Computed values

r²SCAN+rVV10 gives L10 titanium monoaluminide (partner: sapphire(0001)) a work of adhesion to sapphire(0001) by r2SCAN+rVV10 of 1.52 J/m².
r²SCAN+rVV10 predicts that orthorhombic ThAl (space group Cmcm) (partner: sapphire(0001)) has a work of adhesion to sapphire(0001) by r2SCAN+rVV10 of 2.05 J/m².
r²SCAN+rVV10 predicts that orthorhombic Sc$_3$P (space group Cmcm) (partner: sapphire(0001)) has a work of adhesion to sapphire(0001) by r2SCAN+rVV10 of 1.97 J/m², a wetting ratio with sapphire(0001) by r2SCAN+rVV10 of 0.67 and an energy of the interface with sapphire(0001) by r2SCAN+rVV10 of 1.62 J/m².